| compound | space group | theory | remark | hole mass (harmonic mean over directions) [m_e] |
|---|---|---|---|---|
| Ca2O6SnTi | P4/mmm, tetragonal | GGA-PBEsol | doubtful | 1.159 |